{"formula": "KF", "sg": "Fm-3m", "case": "+3.6% biaxial strain in the (111) plane, other dimensions held", "xc": "PBE+D3(BJ)", "E_strain [meV per atom]": 9.090, "mean in-plane stress σ_∥ (positive = tensile) [GPa]": 2.272}